Calculated properties

amorphous In-Ga-Zn oxide (In:Ga:Zn = 4:2:3), O atom (bonded to 1 In, 1 Ga and 2 Zn; 3.97 Å from the defect) at interstitial H (charge -1; as a hydroxyl; nearest metals Zn at 2.4 Å, Zn at 2.4 Å, Ga at 2.5 Å, Zn at 2.6 Å and Ga at 2.8 Å)
functional: r2SCAN
remark: such values missed their lab check; a learned potential made the glass; it may ionize in a larger cell; metals trap two of the electrons, and in HSE06 such forms are almost never as stable as charge +1
¹⁷O quadrupolar coupling constant C_Q: -2.57 MHz
EFG asymmetry parameter η: 0.09

gaseous Ta(CH3)3Cl2, 10 Pa in 100 Pa of N2
functional: unimolecular rate theory on CCSD(T)//PBE0-D3(BJ)
remark: the same calculation in ωB97M-V missed its lab check on main-group rates; faster routes may be missing
common logarithm of the total one-step unimolecular decomposition rate constant, in s⁻¹, at 100 °C: -8.2
common logarithm of the total one-step unimolecular decomposition rate constant, in s⁻¹, at 200 °C: -3.5
common logarithm of the total one-step unimolecular decomposition rate constant, in s⁻¹, at 300 °C: -0.4
common logarithm of the total one-step unimolecular decomposition rate constant, in s⁻¹, at 400 °C: 1.7
T<sub>dec</sub> (total one-step unimolecular decomposition rate = 0.01 s⁻¹): 245 °C